First-principles data

wurtzite CdS (P6$_3$mc), substitutional Er impurity at the Cd site | HSE06 | nearest-neighbour distance d$_{NN}$ of Er (neighbour: S), charge +1 2.59 Å | off-centre displacement of the Er atom at charge +1 0.06 Å